When the reaction Nb(Cp)* → Nb(cyclo[CCHCHCHCH])* + H* on Si-terminated NbSi2(10-12) is calculated with r2SCAN+rVV10//rev-vdW-DF2 (remark: this method puts whole depositions too far uphill), the ΔE_rxn (species adsorbed separately) is 0.12 eV.
We ran rev-vdW-DF2//r2SCAN+rVV10 on the reaction O-H* + SiMe3(NMe2) → O-SiMe3* + HNMe2 (first ligand exchange) on hydroxylated m-HfO2(-111), OH_t = 2.3 nm⁻² and OH_br = 2.3 nm⁻² (t = terminal, br = bridging) (cell cross-section 1.31 nm² parallel to the surface) (remark: not checked against measurements) and found that its binding energy before reaction (negative if bound) is -0.98 eV.
We ran r²SCAN on O vacancy in amorphous Ga–Zn–O with a cation ratio Ga:Zn of 1:1 (avg. over O positions bonded to 4 Zn) (remark: a learned potential made the glass; not checked against measurements) and found that its energy referenced to the average over O sites, charge +2 is -0.42 eV.
When Al_Ge in GeSi3 (space group P-4m2, No. 115) (atomically ordered alloy) is calculated with HSE (remark: may be too deep; this method missed its lab check), the (0/-1) CTL above the VBM is 0.18 eV and the (0/-1) CTL below the CBM is 0.74 eV.
When an In atom (bonded to 6 O at 2.07 to 2.34 Å) in amorphous indium-zinc oxide (5:1 In:Zn) (defect-free, melt-quenched sample 1) is calculated with r2SCAN with semicore states (remark: such values missed their lab check, which had only other elements; a learned potential made the glass), the C_Q(¹¹⁵In) is 261 MHz.
When the etch step (*O)3SiF + ClF3(g) → (*O)2SiF2 + *OClF2 (ClF3 breaking the Si-O back bond) on OH-terminated amorphous SiO2 (4.1 OH nm⁻²) (Si site with initial bond lengths Si-F 1.59 Å and Si-O 1.60, 1.61, 1.63 Å, breaking the 1.63 Å bond, 1.45 nm² cell) is calculated with r2SCAN+rVV10 (remark: this method missed its lab check on barriers; a lower path may exist; one patch of a glass that a learned potential made; one site of one small amorphous model; the reference surface relaxed to a lower form; the surface is metastable, as it has a lower form), the forward barrier from the adsorbed state is 0.84 eV, the relative TS energy (separated reactants = 0) is 0.07 eV, the reverse activation energy is 1.41 eV and the largest energy rise from any state to a later one on the reaction profile (overall barrier) is 0.84 eV.
When C substituting for Si at the coincidence interface of Si-terminated CoSi2(111) with Ta-terminated WC-type TaN(0001) (one solute atom per 0.86 nm², matched at 7:12 surface cells, rotated by 10.9°, TaN strained by -2.2% and -2.2%) is calculated with r²SCAN (remark: not checked against measurements; an idealized interface, with no sites tried inside the TaN; the conductor would break within itself first), the segregation energy at the TaN fracture surface relative to substitutional solute in bulk CoSi2 (negative if favourable) is -1.95 eV.
When an In atom (bonded to 6 O; to 5 O without the defect; 2.77 Å from the defect) at interstitial H (charge +1; as a hydroxyl; nearest metals Zn at 2.5 Å, Zn at 2.7 Å, Ga at 2.8 Å, In at 2.8 Å and In at 2.9 Å) in a-In–Ga–Zn–O with cation ratio In:Ga:Zn = 2:2:1 is calculated with HSE06 on r2SCAN geometries (remark: such values missed their lab check, which had only other elements; a learned potential made the glass), the C_Q(¹¹⁵In) is 289 MHz.